Al4IrNiCo2 (space group P4/mmm), 1:1 superlattice by PBEsol (remark: doubtful) → total magnetic moment per atom 0.0 Bohr magnetons per atom
TaWCN (space group Pmm2) by PET-OMAD-S (machine-learned potential) → volume per atom 10 A^3/atom
PtSe2 (platinum(IV) selenide), 2D sheet, two monolayers stacked with a 180° twist, selenium above deeper-lying selenium by PBE+D3(BJ) → calculated lowest direct band-gap energy E_dir 1.076 eV
Li6O2BrCl (space group P4/mmm), 1 + 1 superlattice by HSE06@PBE → calculated bandgap energy 6.2 eV
GaAlHgS4 (space group I-4), 1:1 superlattice by r2SCAN+D3(BJ) → electron effective mass m* 0.24 m_0
ordered Hf0.5Zr0.5CrCN (space group P3m1), 1:1 superlattice by PW91 (remark: not the ground state) → electronic DOS in a window of about ±0.4 eV centered on the Fermi energy 0.682 states/eV per atom, near-EF spin polarization 48.33 %, max. atomic spin moment ms 1.633 μB
FeCoPt2Pd2Ni2 (space group Pmmm), 2 + 2 superlattice by PBE → volume per atom 14 A^3/atom
PtAu4 (space group R-3m) by LAK → calculated bandgap energy 0.0 eV
Mg3AsP (space group P-42m), 2:2 superlattice by PBE → hole effective mass (harmonic mean over directions) 0.582 m_0
Au (gold) by PBE → electronic DOS in a window of about ±0.4 eV centered on the Fermi energy 0.291 states/eV per atom, polarization-averaged intraband plasma energy 8.735 eV, direction-averaged ρλ 8.679 10⁻¹⁶ Ω m²; vs experiment: plasma energy = 9 eV
ordered Zr0.5Ti0.5CrN2 (space group P4/mmm), 2:2 superlattice by PET-OMat-S (machine-learned potential) → volume per atom 10 A^3/atom
AlIn2GaN4 (space group Pm), 2 + 2 superlattice by PBE → mean separation ⟨d⟩ between aluminum and its 4 closest neighbors 1.951 Å, mean separation ⟨d⟩ between gallium and its 4 closest neighbors 2.001 Å
SnTe2, sheet, two layers, parallel, Te over a deeper Te by PBE+D3(BJ) (remark: doubtful) → electronic DOS in a window of about ±0.2 eV centered on the Fermi energy 0.508 states/eV per atom
Bi2Se3 (bismuth triselenide), 2D sheet by PBE+D3 → formation energy -0.3 eV/atom
Nb2Zr2TaHfN6 (space group P3m1), 1:1 superlattice by r²SCAN → volume per atom 11 A^3/atom
GaTlSeTe, 2D sheet, double layer, 180° relative rotation, Te facing a hollow of the other layer by PBE+D3 (remark: doubtful) → work function 4.5 eV
rock-salt CaSe (space group Fm-3m) by PBE+rVV10L → hole effective mass (harmonic mean over directions) 0.392 m_0
MnPtTe2 (space group Pmma) by PBE (remark: doubtful: it includes the strain energy of another functional's geometry) → formation energy -0.1 eV/atom
CsCl-type caesium iodide by PET-OMat-S (machine-learned potential) → formation energy -1.6 eV/atom; vs experiment: formation enthalpy = -337 kJ/mol, or -1.75 eV/atom (298 K)
TaYSi2 (space group Pmc2_1) by PBE (remark: doubtful: it includes the strain energy of another functional's geometry) → formation energy -0.5 eV/atom
Lu2Au2SnGe (space group P3m1), 1 + 1 superlattice by optB88-vdW → formation energy -0.7 eV/atom
ordered CdS0.5Te0.25Se0.25 (space group Pm), 2:2 superlattice by PET-MAD-S 1.6 (machine-learned potential) → formation energy -0.7 eV/atom
ordered Sc0.5Al0.25In0.25N (space group I-4m2), 1:1 superlattice by mBJ → electron effective mass m* 0.57 m_0
PbBr2 (lead dibromide), 2D sheet, bilayer, one layer rotated by 180°, Br directly above Pb by rev-vdW-DF2 → a 4.402 Å, mean nearest-neighbor separation 3.057 Å, thickness d from the bottommost to the topmost atom 9.732 Å, interlayer separation d (center to center) 6.331 Å